rhombohedral AlBiO3 (space group R3c, No. 161) (element: Bi) was studied in PBEsol, harmonic, where its PBEsol rms displacement of Bi along one axis at 298 K equals 0.078 Å.